Simulation summary

baddeleyite-type hafnium oxide, La_Hf-In_Hf complex, charge -1, spin 1/2, about C1 symmetry, nucleus: O with 3 Hf at 2.05 to 2.13 Å, 2.74 Å from the atom with the most spin
functional: hybrid DFT (HSE06)
remark: this charge is never the stable one
¹⁷O Fermi contact term: -4.22 MHz
anisotropic ¹⁷O hyperfine coupling constant b (A∥ = a + 2b): -3.43 MHz
¹⁷O nuclear quadrupole coupling e²Qq/h: 0.74 MHz
quadrupole asymmetry parameter: 0.88
net unpaired spin inside the atomic Voronoi polyhedron: 0.019 electrons
s-projected spin magnetization within the atom's PAW sphere: 0.001 electrons